First-principles data

crystal & case & method & remark & result \\
\hline
Si(OEt)4 adsorbed on hydroxylated anatase TiO2(001), with 4.7 terminal OH per nm² & coverage 0.78 per nm², intact & ωB97M-V//r²SCAN+rVV10 & not checked against measurements; the real surface's reconstruction is left out & adsorption energy (negative if bound) -1.92 eV \\
Sr3Ti2O7 member of the Ruddlesden-Popper homologous series & (001) layer biaxially strained by +1%, I4/mmm space group & r²SCAN+rVV10 & not checked against measurements & strain energy relative to the stress-free cell 30.0 meV per formula unit; mean in-plane stress (positive if tensile) 3.1 GPa \\